| formula | space group | case | method | remark | stretching force constant between Sb and P (the 4 nearest P) [eV/Å²] |
|---|---|---|---|---|---|
| zinc-blende aluminum phosphide | F-43m, #216 | antimony dopant on an aluminum site, neutral | hybrid DFT (HSE06) | from a small supercell, whose images affect the defect strongly; rough, as an atom is too loosely held to be harmonic; the force constants are rough | 4.9 |
| indium phosphide (InP) | - | antimony dopant on an indium site, neutral | DFT (PBEsol) | from a small supercell, whose images affect the defect strongly; the force constants are rough | 4.0 |